We ran PBEsol on a random distribution of Al on the Cu sublattice of Cu2Al3 (P-3m1, No. 164) (6.0 defects per 100 lattice sites, i.e. 15% of the Cu sublattice) (remark: a cell changed shape, which a film might not allow; it may no longer have this structure) and found that its typical Cu–Cu nearest-neighbor distance is 2.66 angstrom, its typical shortest Cu–Al distance for each Cu atom is 2.44 angstrom and its typical Al–Al nearest-neighbor distance is 2.72 angstrom.